NiCu₅Co₄ in #10 (in the unit cell of Co₄Pt₅Ni) was studied in PBEsol, where its density of states N(E) averaged over approximately EF ± 0.2 eV equals 1.260 states/eV per atom, its DOS spin polarization near EF equals -72.39 % and its highest spin magnetic moment among all atomic sites equals 1.790 μB.
ZnFe₂RuC in #123 was studied in PBEsol, where its density of states N(E) averaged over approximately EF ± 0.2 eV equals 0.670 states/eV per atom, its DOS spin polarization near EF equals -48.67 %, its highest spin magnetic moment among all atomic sites equals 1.877 μB, its magnetocrystalline anisotropy energy (MAE, easy axis positive) equals 0.239 meV/atom, its volumetric magnetocrystalline anisotropy Kmc (positive for easy axis, negative for easy plane) equals 3.406 MJ/m³ and its M_orb for the most magnetic atomic species equals 0.060 μB.
Sb₄Te₃ in #166 (sheared by +3.6% between the [11-20] and [0001] axes) was studied in PET-OMat-S (machine-learned potential), where its E(ε) − E(0) equals 2.081 meV/atom and its shear component of the stress tensor equals 0.571 GPa.
Ni₂CoHf₃Si₃ in #156 (+4.5% [0001] uniaxial strain) was studied in MS1, where its density of states N(E) averaged over approximately EF ± 0.2 eV equals 0.613 states/eV per atom.